Computed values

compound	system	theory	remark	A_iso(⁶⁹Ga) [MHz]	⁶⁹Ga hyperfine tensor principal component with the smallest absolute value [MHz]	principal ⁶⁹Ga hyperfine coupling constant of intermediate magnitude [MHz]	⁶⁹Ga hyperfine principal value (largest in magnitude) [MHz]
low-density non-crystalline InGaZnO4 (mass density 4.75 g/cm³)	Ga atom (neighbours O at 1.80, 1.85 and 1.90 Å; nearest metal Zn at 2.87 Å; 3.84 Å from the defect) with the most spin in its sphere at an O vacancy holding one H (charge 0; as H on metal; the missing O was bonded to 1 Ga and 3 Zn; nearest metals Ga at 1.6 Å, Zn at 1.8 Å, Zn at 2.2 Å, Zn at 3.7 Å and Zn at 3.8 Å)	LAK on r2SCAN geometries	not checked against measurements; a learned potential made the glass; the isotropic part lacks core polarization; this form is never the stable one in HSE06	1703	1636	1640	1833